Computed values

## Cu3AsS4 [P-43m]
HISS results
remark: doubtful: the result may owe much to the strain of another method's geometry
DOS within ~0.4 eV of EF: 0.100 states/eV per atom

## tetragonal InGaSn2 [P4/mmm]
HSE06 results
remark: doubtful: the k-mesh, or the interpolation on it, may be too coarse
DOS within ~0.4 eV of EF: 0.347 states/eV per atom